- In6Ga2N (space group Fm-3m): DFT (PBEsol) ΔHf 0.23 eV/atom
- Sr2Ca2Sb2Se (space group I4/mmm): HSE06 hybrid DFT ΔHf -1.36 eV/atom
- LiAuF2 (space group R-3m): RPA@r2SCAN ΔHf -1.87 eV/atom
- SbAl7P2As6 (space group Pm): r2SCAN meta-GGA ΔHf -0.48 eV/atom
- NbZrInAl (space group P4mm): DFT (PBEsol) ΔHf -0.27 eV/atom
- FeCo4Sn (space group C2/m): DFT (PBEsol) ΔHf 0.05 eV/atom
- SnTiO3 (space group I4/m): MS0 (remark: doubtful: it includes the strain energy of another functional's geometry) ΔHf -2.46 eV/atom
- Sr2LuBiO6 (space group C2/m): DFT (PBEsol) ΔHf -2.53 eV/atom
- MnFeIr2Co2In2 (space group P-4m2): DFT (PBEsol) ΔHf 0.03 eV/atom
- Ca3Hf2S7 (space group I4/mmm): r2SCAN meta-GGA ΔHf -1.89 eV/atom
- HfZrNbSe6 (space group P3m1): DFT-LDA (remark: doubtful: it includes the strain energy of another functional's geometry) ΔHf -0.80 eV/atom
- CoPtAs (space group F-43m): r2SCAN meta-GGA ΔHf -0.10 eV/atom
- Hf4Ru5In (space group P4/mmm): optB88-vdW ΔHf -0.72 eV/atom
- NbGaF3 (space group Pm-3m): RPA@r2SCAN ΔHf -1.67 eV/atom
- BaHgBi (space group P63/mmc): WC ΔHf -0.77 eV/atom
- V3Hf2Ta3C8 (space group P2/m): DFT (PBEsol) ΔHf -0.67 eV/atom
- PbSnSTe (space group P4/mmm): LAK (remark: doubtful: it includes the strain energy of another functional's geometry) ΔHf -0.36 eV/atom
- HgPbZn2S3Se (space group Cm): HSE06 hybrid DFT ΔHf -0.58 eV/atom
- NiAgCu3 (space group Cm): r2SCAN meta-GGA (remark: doubtful: it includes the strain energy of another functional's geometry) ΔHf 0.12 eV/atom
- BaCo2GaAs (space group Cmme), spins ferromagnetic: DFT (PBEsol) ΔHf -0.40 eV/atom
- PdNi7 (space group P-6m2): HSE06 hybrid DFT (remark: doubtful: the cell isn't fully relaxed) ΔHf -0.10 eV/atom
- RbBaAs (space group P-62m): MS-B86bl ΔHf -0.63 eV/atom
- Cd5Zn3Se6Te2 (space group R3m): r2SCAN+D3(BJ) ΔHf -0.66 eV/atom
- CoZr4N5 (space group I4/m): PET-OMat-S (machine-learned potential) (remark: not the ground state) ΔHf -1.41 eV/atom